First-principles data

r2SCAN+rVV10 gives trigonal RbGeIO6 (space group P312) a formation energy of -1.21 eV per atom.

r2SCAN predicts that orthorhombic ordered W0.25Mo0.75Si2 (space group C222) has a formation energy of -0.41 eV per atom.